Calculated properties

Formula; Space group; System; Theory; Remark; Result
Al2 As2 Ga1 P1; No. 44; -; LDA; -; E_form -0.4 eV atom⁻¹
HfSi2GeO8; Cmmm; -; SCAN+rVV10; -; conduction-band effective mass 0.48 m0
Pt2 Ru1 Zr3; No. 123; -; SG4; -; N(E) within ~0.4 eV of E_F 0.768 states/eV per atom
Al3 As2 Sb1; No. 156; -; HSE06; -; calculated min. direct gap 1.075 eV
W3Mo5; P-4m2; -; HSE06; doubtful: it includes the strain energy of another functional's geometry; E_form 0.0 eV atom⁻¹
Rb2HOBr; P21/m; +1% uniaxial strain along [001]; DSH; -; calculated min. direct gap 7.532 eV
Dy2CuAu; Fm-3m; -; WC; -; "N(E) within ~0.2 eV of E_F 8.235 states/eV per atom; average band velocity magnitude at E_F 0.404 10⁵ m/s; spin polarisation near the Fermi level -93.57 %; highest spin moment of any atom 4.700 μ_B"
Ga1 Ge1 Sb1; No. 164; -; SevenNet-l3i5 (machine-learned potential); -; softest optical mode frequency at q = 0 (negative if unstable) 41.43 cm-1
In1 S2 Sc1; No. 160; -; PBEsol; -; softest optical mode frequency at q = 0 (negative if unstable) 47.78 cm-1
AgAlO2; I-42d; -; HISS; -; calculated min. direct gap 3.552 eV
Ba1 O3 Pb1 Sn1; No. 9; -; LDA; doubtful: it includes the strain energy of another functional's geometry; formation energy referenced to the C2/c phases of BaSn2O3 and BaPb2O3 -7.663 meV/atom
As1 Cl6 Cs2 Na1; No. 225; -; AM05; -; volume per atom 30 A^3/atom
As2 K3 Na2 Rb1; No. 156; -; r2SCAN-L; -; E_form -0.5 eV atom⁻¹
BaAg2S2; I41/amd; -; HSE06; -; calculated E_g 3.1 eV
Nb3IrPt2; P4/mmm; -; SCAN; doubtful: it includes the strain energy of another functional's geometry; E_form -0.8 eV atom⁻¹
YNi2GeP; I4mm; on the lattice of YRu2GeP; r²SCAN; -; "average nearest-neighbor distance ⟨d_NN⟩ 2.495 Å; Ni-site bond length averaged over the 4 nearest neighbours 2.359 Å"